Cs₆RbPdTe₂ (#1) | PBE | ρ 3.37 g/cm3 | cohesive energy per atom 1.94 eV atom⁻¹
LaMgAs₂ (#129), without spin polarization | r²SCAN | ρ 5.42 g/cm3 | cohesive energy per atom 3.93 eV atom⁻¹ | total DOS at the Fermi energy 0.27 per eV per atom
CdSb₂O₆ (#193) | r²SCAN | ρ 6.34 g/cm3 | formation energy ΔE_cp relative to the most competing phases 30 meV atom⁻¹ | cohesive energy per atom 4.09 eV atom⁻¹
La₂PbBr (#166) | PBE | ρ 7.00 g/cm3 | formation energy ΔE_cp relative to the most competing phases 89 meV atom⁻¹ | cohesive energy per atom 4.21 eV atom⁻¹ | total DOS at the Fermi energy 0.56 per eV per atom
RbSbO2 (C2/c) | r2SCAN+rVV10 | ρ 4.92 g/cm3 | formation energy ΔE_cp relative to the most competing phases -41 meV atom⁻¹ | cohesive energy per atom 4.01 eV atom⁻¹
AgCoP₂Se₆ (#15) | r2SCAN+rVV10 | ρ 5.04 g/cm3 | formation energy ΔE_cp relative to the most competing phases 17 meV atom⁻¹ | cohesive energy per atom 3.35 eV atom⁻¹
RbTlBi₂O₄ (#1) | r²SCAN | ρ 7.56 g/cm3 | cohesive energy per atom 3.59 eV atom⁻¹
Sr₂NiMnO₆ (#225) | r2SCAN+U | ρ 5.66 g/cm3 | total DOS at the Fermi energy 0.55 per eV per atom